Computed values

Formula	Case	Functional	Remark	E_ads of the unreacted molecule (negative = bound) [eV]	E(separated products) − E(separated reactants) [eV]	E_rxn with the gaseous product still adsorbed, relative to the separated reactants [eV]	Desorption energy of the gas-phase product [eV]
H-covered Si(100)-(2×1) at 1 ML (one H per dimer atom)	reaction Si-H* + MoCl5 → Si-Cl* + MoHCl4 (ligand's swap with surface hydrogen), surface supercell of 1.18 nm²	RPBE//r²SCAN+rVV10	not checked against measurements	0.50	-0.16	0.20	-0.35